ωB97M-V//ωB97X-D3(BJ) gives gaseous CoCl2(AsH3) (name: (arsine)dichlorocobalt) (remark: a ground state's spin is unsure) a change in the cation's energy on relaxing from the neutral's geometry of -0.25 eV.
ωB97M-V//ωB97X-D3(BJ) predicts that gaseous IrCp(C2H4)(CO) (name: carbonyl(cyclopentadienyl)(ethylene)iridium) has a change in the cation's energy on relaxing from the neutral's geometry of -0.43 eV.
ωB97M-V//ωB97X-D3(BJ) predicts that gaseous GaCl(PH3) (name: chloro(phosphine)gallium) has a change in the cation's energy on relaxing from the neutral's geometry of -0.81 eV and a change in the anion's energy on relaxing from the neutral's geometry of -0.13 eV.
ωB97M-V//ωB97X-D3(BJ) predicts that gaseous GaMe(OiPr) (name: isopropoxo(methyl)gallium) has a change in the cation's energy on relaxing from the neutral's geometry of -1.09 eV and a change in the anion's energy on relaxing from the neutral's geometry of -0.50 eV.